formula  symmetry  case  method  remark  result
a-In-Ga-O (cation ratio In:Ga = 1:2)  -  Ga atom (bonded to 4 O; 3.54 Å from the defect) at interstitial H (charge -1; as H on metal; nearest metals In at 1.8 Å, In at 2.0 Å, Ga at 2.7 Å, Ga at 2.9 Å and Ga at 3.0 Å)  DFT-r2SCAN  such values missed their lab check; a learned potential made the glass; usually not the lowest form at this charge  quadrupole coupling C_Q of ⁷¹Ga 25.7 MHz; field-gradient asymmetry η 0.53
transition state of the gas-phase ligand exchange Ni(acac)2 + SiH(CH3)3 → NiH(acac) + Si(CH3)3(OC(CH3)(CHC(CH3)(O)))  -  triplet path; acac: acetylacetonate  ωB97X-D3(BJ)  -  Ni-O distance (breaking bond) 2.05 Å; Ni-O Mayer bond order (breaking bond) 0.60; Si-H distance (breaking bond) 1.72 Å; Si-H Mayer bond order (breaking bond) 0.50; Ni-H distance (forming bond) 1.64 Å; Ni-H Mayer bond order (forming bond) 0.49
cation-codoped polar orthorhombic HfO₂ containing La (6.25% of cation sites) and W (3.12% of cation sites)  -  fully relaxed Hf₂₉La₂WO₆₄ supercell, one special quasi-random structure  DFT-r2SCAN  not checked against measurements  Hill bulk modulus 194 GPa; Hill shear modulus 104 GPa
alpha-Si3N4  P31c  Sn on Si's site, on the 6c site with 4 N neighbours at a mean 1.74 Å  DFT-HSE06  -  distance from the Sn atom to its nearest neighbour, N (charge -4) 2.09 Å; displacement of the Sn atom from the lattice site (charge -4) 0.51 Å
a-InGaZnO₄ (6.9 OH/nm²)  -  band of the O-H stretch of weakly hydrogen-bonded OH bonded to Ga and W (one mode per cell) at the reacting site before the step O-WF5* + H2O → O-WF4(OH)* + HF (earlier: WF6 binds at O-H and loses F as HF), 1.2 nm² per periodic cell  rev-vdW-DF2  such values missed their lab check in r2SCAN+rVV10; one small patch, and a learned potential made the glass  harmonic wavenumber 3521 cm-1
bare Si0.5Ge0.5(100), with buckled dimers (p(2×2))  -  N atom (in C6H18N3Sn; bonded to 2 C and Sn; one of 2 alike) of reacted Sn(NMe2)4 (split into C6H18N3Sn (on Ge and Si) and C2H6N (on Si)), coverage 0.82 per nm²  HSE06 ΔSCF on r2SCAN+rVV10 geometries  not checked against measurements; one random arrangement of the alloy; other products may be lower  core-level N 1s binding-energy shift (relative to N bonded to 2 C and Sn in gaseous Sn(NMe2)4) -0.33 eV
Al segregated to the Ir(111)/Ru(0001) coherent interface  -  A = 0.77 nm² per solute, coincidence lattice of 1:1 surface meshes, azimuthal rotation 0°, Ru strained by 0.5% and 0.5%  DFT-r2SCAN  not checked against measurements; an idealized interface, with no sites tried inside the Ru  segregation energy from a substitutional site in bulk Ir (negative if bound) (most stable site) 0.05 eV
gaseous WOCl4(py)  -  name: tetrachlorooxo(pyridine)tungsten  G0W0@ωB97X-D3(BJ)//ωB97X-D3(BJ)  not checked against measurements  binding energy of occupied level 7 (counted from the highest, with levels of like energy grouped) 11.5 eV; binding energy of occupied level 8 (counted from the highest, with levels of like energy grouped) 11.7 eV; binding energy of occupied level 9 (counted from the highest, with levels of like energy grouped) 12.2 eV; binding energy of occupied level 10 (counted from the highest, with levels of like energy grouped) 12.8 eV; binding energy of occupied level 11 (counted from the highest, with levels of like energy grouped) 13.6 eV; binding energy of occupied level 12 (counted from the highest, with levels of like energy grouped) 13.9 eV
w-aluminum nitride  -  B_{Al}-Be_{Al}, charge 0, spin 1/2, about C1 symmetry, nucleus: N with 1 B at 1.60 Å and 2 Al at 1.95 to 1.96 Å, with the most spin  DFT-HSE06  -  principal ¹⁴N hyperfine value (smallest in size) -9.46 MHz; principal ¹⁴N hyperfine value (middle in size) -9.75 MHz; principal ¹⁴N hyperfine value (largest in size) 102 MHz; core-polarization part of the isotropic ¹⁴N hyperfine coupling -37.2 MHz
α-alumina  R3̄c, no. 167  C_{O}-V_{O}, total spin moment of 1 μB in the +3 charge state and 0 μB in the +2 charge state  DFT-r2SCAN  it has rearranged away from the named sites; one charge is never the lowest (negative U); such barriers missed their lab check, and real ones can be far lower  classical capture barrier from the configuration-coordinate curves (hole capture at charge +2) 0.00 eV; Marcus capture barrier (hole capture at charge +2) 0.00 eV
trigonal tantalum hemicarbide (Ta₂C)  P3̄m1, no. 164  lithium diffusion by exchange with a vacancy, Ta-substitutional, in a pair with V_Ta, rich limits at Δμ_i = 0 or zero vacancy formation energy, whichever is reached first, without other compounds  RPBE on r2SCAN geometries  the same calculation in r2SCAN missed its lab check; diffusion in real samples may be far faster  activation energy of diffusion with equilibrium vacancies (Ta-rich) 7.68 eV; activation energy of diffusion with equilibrium vacancies (C-rich) 6.69 eV
AbC CbA-stacked SnSSe/HfSe₂ heterobilayer with SnSSe on top, ordered Se-Sn-S from the bottom  -  sites labeled bottom to top, uppercase for anions and lowercase for cations, strained to the same lattice parameter  DFT (LDA)  not checked against measurements  energy relative to AbC AcB stacking 78.43 meV per unit cell; interlayer spacing between the facing atomic planes 3.555 Å; electrostatic potential step (vacuum above minus below) -217.5 mV
short-circuited W(110)/Pca2_1-ZrO₂(001)/W(110) heterostructure  -  8 cation planes thick, bcc W strained to fit the film, abrupt single-domain model, polarization counted from cubic fluorite, with 1/2 H added for each outermost cation at its top interface, polarized toward the top interface  r2SCAN+rVV10  not checked against measurements  shift of the top interface's electron barrier from the stoichiometric interface's -0.21 eV
planar-constrained hexagonal h-ZnO doped with Si on 4.17% of cation sites and charge-balanced by 4.17% cation vacancies  -  fully relaxed Zn₄₄Si₂O₄₈ supercell, one special quasi-random structure  HSE06 on r2SCAN+rVV10 geometries  not checked against measurements  highest filled level relative to the wurtzite phase's (aligned at the anions) -0.16 eV; lowest empty level relative to the wurtzite phase's (aligned at the anions) 0.01 eV
bare (100)-oriented TiC surface  -  ordered monolayer of the thiol C8H18S (R-SH → RS* + ½ H2, R = octyl), coverage 5.36 molecules nm⁻², 1 per surface cell  rev-vdW-DF2  -  number of gauche bonds in the tails 0 per cell; mean number of bonds to the surface 3 per molecule; bond length from the molecule's S to the surface's C 1.83 Å; mean bond length from the molecule's S to the surface's Ti 2.54 Å
rocksalt lead selenide  -  N_{Se} center, under the most favourable growth conditions for the dopant, Δμ_N = -1.03 eV and Δμ_Se = -1.33 eV relative to the elemental phases  r2SCAN+rVV10 with HSE06 band edges + a hydrogenic model with r2SCAN's band mass  not checked against measurements  formation energy with Fermi level at valence band top (charge 0) 3.50 eV
Ni/Si-terminated NiSi(010) with one Si atom 1.6 Å below the surface replaced by Sn  -  indices refer to a cell with b < a < c  BEEF-vdW on rescaled rev-vdW-DF2 geometries  the same calculation in rev-vdW-DF2 missed its lab check on pure metals; metastable, as a structure with a displaced host atom lies lower  substitution energy (Sn taken from solid α-Sn, Si returned to solid Si) 1.32 eV; segregation energy (from the like site 5.0 Å deep, negative if this site is favored) -0.07 eV
MoO₂F₂(ads) → MoO₂F(ads) + F(ads) on Mo(110) at a B precoverage of 23.2 nm⁻²  -  slab cell with a surface area of 1.12 nm²  RPBE//rev-vdW-DF2  the barrier may be far too high, as the path may not begin at the reactant's lowest pose; the barrier may be far too high, as the top wasn't joined to the reactant; no saddle, as the path falls straight to the products  energy of the proposed path's top above the adsorbed reactant 0.45 eV; energy of the proposed path's top relative to the gas-phase reactant -0.25 eV
zinc-blende SiC (3C, F-43m) with 3.12% Zn substitution on the C sublattice (1.5×10²¹ dopants/cm³)  -  periodic charge-neutral doping, pristine r2SCAN lattice constants, SOC not included  DFT-r2SCAN  not checked against measurements  shift on doping of the lowest level into which the conduction band edge splits (minority spin) -0.029 eV; spectral weight of the lowest level into which the conduction band edge splits (minority spin) 30 %; shift on doping of the second-lowest level into which the conduction band edge splits (minority spin) 0.182 eV; spectral weight of the second-lowest level into which the conduction band edge splits (minority spin) 64 %
freestanding (001)-oriented Hf₀.₅Zr₀.₅O₂ thin film 6 cation layers thick, cut from the ferroelectric orthorhombic Pca2_1 phase  -  polar axis c, Hf and Zr in alternate planes, 1×2 cell, with 2 × (OH⁻ added on the positive face and H⁺ added on the negative face), doped with 1 N for O and 1 F for O per 53 Å² cell, dopants in the outermost cation layer at the polarization's negative face  PBEsol on r2SCAN+rVV10 geometries  not checked against measurements; sensitive to the arrangement of H  change on doping in the vacuum-level step (polarization's positive face minus polarization's negative face) -0.83 eV
Ge dangling bond back-bonded to two Ge and one O near the Al₂O₃/Ge(001) interface  -  0.9 Å into the Ge from interface 1, the upper (001) face of Ge against Al2O3, total charge 0, reaction: Ge• + HF → Ge-F + H  LC-ωPBE  one path at one site in one model; the released atom ends up bonded, not free; not checked against measurements  energy of the transition state relative to the neutral dangling bond alone and HF in the gas 0.70 eV
Si(100)(2×1) with two F atoms per dimer (one on each Si)  -  etch step F2(g) → F (on a further Si) + F (on the site's own Si), with the surface's Si-Si (the named bond) parted (the first reaction of F2 near the Si-Si back bond of (*O)(*Si)(*SiF)SiF; O inserted in one of its back bonds), A_cell = 1.18 nm²  HSE06-D3(BJ)//r2SCAN+rVV10  its k-points omit Γ, so the gap may be too wide  calculated gap of the thin slab with its surface states (before the step) 2.10 eV; highest occupied level of the slab (before the step, relative to vacuum) -7.22 eV; lowest unoccupied level of the slab (before the step, relative to vacuum) -5.11 eV; calculated gap of the thin slab with its surface states (with the products adsorbed) 0.99 eV
the reaction Ru(PF3)5* → Ru(PF3)4* + PF3* on Ru(0001) precovered with 5.0 O per nm²  -  1.59 nm² cell  RPBE//rev-vdW-DF2  the barrier may be too high, as the path starts above the reactants' lowest state; the clean surface's value is doubtful; further bonds break past the saddle  energy of the transition state less that on the clean surface, both relative to the gas 1.61 eV
cubic gallium phosphide  -  Ga_{P} center, charge -1, spin 1/2, about Cs symmetry, nucleus: P with 4 Ga at 2.35 to 2.41 Å, 3.78 Å from the atom with the most spin, mean of 2 alike  DFT-HSE06  the isotropic part lacks core polarization  principal ³¹P hyperfine value (smallest in size) 48.7 MHz; principal ³¹P hyperfine value (middle in size) 50.0 MHz; principal ³¹P hyperfine value (largest in size) 95.5 MHz